First-principles data

Na$_{2}$LiAgP$_{2}$O$_{7}$ (space group #20) by r2SCAN+rVV10 → energy of formation -2.24 eV per atom
Nd$_{2}$O$_{3}$ (space group #206) by r2SCAN0 → energy of formation -3.70 eV per atom [observed: Nd2O3 (P-3m1): formation enthalpy -435.1 kcal/mol, or -3.774 eV/atom]
trippkeite (CuAs$_{2}$O$_{4}$), (100) surface plane by r2SCAN+U+rVV10 → surface energy 0.37 J/m²
(201)-oriented Rb$_{15}$Sc$_{7}$Ir$_{8}$O$_{30}$ surface (space group #12) by r²SCAN (remark: may be polar) → surface energy 0.78 J/m²
U$_{3}$Ir$_{3}$Sb$_{4}$ (space group #220) by r²SCAN (remark: the magnetic order is undecided) → largest atomic moment 2.06 μB, magnetisation 0.12 T, size of the spin polarisation at Fermi level 11 %, lead of parallel spins over the best other order -46 meV per magnetic atom
CH$_{4}$S$_{6}$ (space group #146) by HSE06 → calculated band gap 2.71 eV
Ti2TcAl (space group Pmma) by r²SCAN → energy of formation -0.57 eV per atom
Ni$_{2}$Al$_{2}$Si (space group #164) by r²SCAN → net moment 0.00 μB per atom
(0001)-oriented V$_{3}$AuC$_{2}$ surface (space group #164) by r²SCAN → surface energy 0.81 J/m²
CdIn$_{4}$P$_{4}$S (space group #160) by HSE06+D3 → calculated band gap 1.44 eV
GdCu$_{8}$Cd$_{3}$GaGe$_{3}$Te$_{4}$Se$_{12}$ (space group #6) by r2SCAN+rVV10 (remark: the magnetic order is undecided) → largest atomic moment 6.99 μB, magnetisation 0.11 T, lead of parallel spins over the best other order -5 meV per magnetic atom
NaLiCaI$_{4}$ (space group #62) by an estimate of Ce³⁺'s light (r2SCAN+U ΔSCF and a learned potential's force constants, scaled to measurement) → estimated energy of Ce³⁺'s 5d-4f emission 3.12 eV